compound, case, method, remark, result
bare wurtzite ZnO(10-10), "ordered monolayer of the phosphonic acid C8H19O3P (R-PO(OH)2 → RPO3H* + H*, R = octyl, H* on a surface anion)", r²SCAN+rVV10 on rev-vdW-DF2 geometries, "not checked against measurements; a small difference, which magnifies errors; at one density or more, a proton has passed between the heads, so the equation gives their average form", "reaction energy per added molecule (on going from 2.98 to 3.98 per nm², negative if favourable) -2.7 eV"
non-crystalline HfO2 with 6.7 surface OH groups per square nanometer, "inhibitor layer of aniline (bound by aniline + OH* → C6H6N* + H2O), 1.19 nm² cell", ωB97M-V//r²SCAN+rVV10, r2SCAN+rVV10 missed its lab check on layers' densities and losses; one patch of a glass that a learned potential made; the full layer is unfavourable at 200 °C and 100 Pa, reaction energy per added molecule (from 3.3 to 4.2 per nm²) 0.54 eV; reaction energy per added molecule (from 4.2 to 5 per nm²) 1.10 eV
unpassivated a-Al2O3 slab without adsorbates, "inhibitor layer of (dimethylamino)trimethylsilane (bound by SiMe3(NMe2) → SiC4H12N* + CH3*), 1.11 nm² cell", r²SCAN+rVV10, this method missed its lab check on layers' densities and losses; one more molecule would fit; one patch of a glass that a learned potential made, reaction energy per added molecule (from 0 to 0.9 per nm²) -2.62 eV; reaction energy per added molecule (from 0.9 to 1.8 per nm²) -0.63 eV
clean (110) facet of Mo, "inhibitor layer of (dimethylamino)trimethylsilane (bound by SiMe3(NMe2) → SiC5H14N* + ½ H2), 1.54 nm² cell", optB88-vdW//r²SCAN+rVV10, r2SCAN+rVV10 missed its lab check on layers' densities and losses, reaction energy per added molecule (from 0 to 0.7 per nm²) -1.42 eV; reaction energy per added molecule (from 0.7 to 1.3 per nm²) -1.24 eV; reaction energy per added molecule (from 1.3 to 2 per nm²) -1.20 eV; reaction energy per added molecule (from 2 to 2.6 per nm²) -0.35 eV
clean Cu(100) single-crystal surface, "ordered monolayer of the phosphonic acid C12H27O3P (R-PO(OH)2 → RPO3H* + ½ H2, R = dodecyl)", rev-vdW-DF2, "not checked against measurements; a small difference, which magnifies errors; at one density or more, a proton has passed between the heads, so the equation gives their average form", "reaction energy per added molecule (on going from 4.51 to 5.26 per nm², negative if favourable) -2.4 eV"
TiN(100) (clean surface), "inhibitor layer of ethanethiol (bound by EtSH → C2H5S* + ½ H2), 1.78 nm² cell", optB88-vdW//r²SCAN+rVV10, r2SCAN+rVV10 missed its lab check on layers' densities and losses, reaction energy per added molecule (from 0 to 0.6 per nm²) -1.32 eV; reaction energy per added molecule (from 0.6 to 1.1 per nm²) -1.37 eV; reaction energy per added molecule (from 1.1 to 1.7 per nm²) -1.38 eV; reaction energy per added molecule (from 1.7 to 2.2 per nm²) -1.37 eV; reaction energy per added molecule (from 2.2 to 3.4 per nm²) -1.36 eV; reaction energy per added molecule (from 3.4 to 3.9 per nm²) -1.33 eV
clean (0001) facet of Ru, "inhibitor layer of butylsilane (bound by SiH3(nBu) → SiC4H10* + H2), 1.57 nm² cell", rev-vdW-DF2//r²SCAN+rVV10, r2SCAN+rVV10 missed its lab check on layers' densities and losses; some protons have moved, reaction energy per added molecule (from 0 to 0.6 per nm²) -2.51 eV; reaction energy per added molecule (from 0.6 to 1.3 per nm²) -2.52 eV; reaction energy per added molecule (from 1.3 to 1.9 per nm²) -2.58 eV; reaction energy per added molecule (from 1.9 to 2.5 per nm²) -2.54 eV; reaction energy per added molecule (from 2.5 to 4.4 per nm²) -2.14 eV; reaction energy per added molecule (from 4.4 to 5.1 per nm²) -2.11 eV
non-crystalline SiO2 with 4.1 surface OH groups per square nanometer, "inhibitor layer of 1,2,4-triazole (bound by triazole + OH* → C2H2N3* + H2O), 1.45 nm² cell", optB88-vdW//r²SCAN+rVV10, r2SCAN+rVV10 missed its lab check on layers' densities and losses; one patch of a glass that a learned potential made; the full layer is unfavourable at 200 °C and 100 Pa; the slab has a lower form; this layer may not form, reaction energy per added molecule (from 2.8 to 3.4 per nm²) 0.55 eV; reaction energy per added molecule (from 3.4 to 4.1 per nm²) 1.44 eV
bare W(110), "inhibitor layer of trimethoxy(phenyl)silane (bound by SiPh(OMe)3 → SiC9H13O3* + ½ H2), 1.48 nm² cell", r²SCAN+rVV10, this method missed its lab check on layers' densities and losses, reaction energy per added molecule (from 0 to 0.7 per nm²) -3.84 eV
(111)-oriented silicon passivated with one hydrogen atom on each topmost atom, "ordered monolayer of the alkene C10H20 (Si-H* + R-CH=CH2 → Si-CH2CH2R*, R = octyl)", BEEF-vdW on rev-vdW-DF2 geometries, "not checked against measurements; a small difference, which magnifies errors", "reaction energy per added molecule (on going from 3.13 to 3.91 per nm², negative if favourable) -1.9 eV; reaction energy per added molecule (on going from 3.91 to 5.21 per nm², negative if favourable) 1.6 eV"
pristine anatase TiO2(101), "ordered monolayer of the phosphonic acid C12H27O3P (R-PO(OH)2 → RPO3H* + H*, R = dodecyl, H* on a surface anion)", r²SCAN+rVV10 on rev-vdW-DF2 geometries, "not checked against measurements; a small difference, which magnifies errors; at one density or more, protons moved, so the layer isn't quite the equation's product", "reaction energy per added molecule (on going from 3.45 to 5.17 per nm², negative if favourable) -2.5 eV"